Al(CH3)3 adsorbed on Mo(110) precovered with 2.3 acac per nm², 1.75 nm² cell, acac: acetylacetonate by RPBE//rev-vdW-DF2 (remark: the same calculation in rev-vdW-DF2 missed its lab check on clean surfaces; an adsorbed state may be short-lived; the layer has a lower arrangement that the search missed; the clean surface's cell may differ in width) -> change in adsorption energy from the clean surface (positive if weaker) 1.33 eV
HCOO adsorbed on (0001)-oriented ruthenium after prior adsorption of 1.3 C₅H₅ groups per nm², surface cell area 1.59 nm² by RPBE//rev-vdW-DF2 (remark: the same calculation in rev-vdW-DF2 missed its lab check on clean surfaces; the clean surface's cell may differ in width) -> change in adsorption energy from the clean surface (positive if weaker) -0.05 eV